HSE06 ΔSCF on r2SCAN+rVV10 geometries predicts that an O atom (bonded to S, and to Hf of the surface; one of 2 alike) of intact adsorbed SO2 on hydroxylated m-HfO2(-111) slab with 2.3 singly coordinated and 2.3 bridge-bonded OH groups per nm² of surface (areal coverage of 0.76 per square nanometer) (remark: its lab check passed, but had no case like this) has an O 1s BE (vs. E_vac of the adsorbate-free surface, one-point calibration to experiment) of 536.78 eV and an O 1s BE shift from the substrate signal of 1.59 eV.